DFT results

[PET-OMAD-S (machine-learned potential)] ordered GaAs0.5Sb0.5 [R3m], neutral vacant Sb site (Va(Sb)) (site 1 of 2), 32-atom cell, from the pure elements: formation energy = 2.33 eV
[PBEsol] ordered Sn0.5Ge0.25Si0.25 [Cm], (010) slab, 8.2 Å film: surface energy σ = 0.66 J/m2
[r2SCAN] Al1 N4 Y3 [P-43m], neutral vacant Al site (Va(Al)), 32-atom cell, from the pure elements: formation energy = 7.03 eV
[PBE] Bi1 Ga1 O3 [R3c], neutral vacant O site (Va(O)), 30-atom cell: average outward displacement of the defect's nearest neighbors = -0.055 Å, maximum host-atom displacement Δr_max = 0.609 Å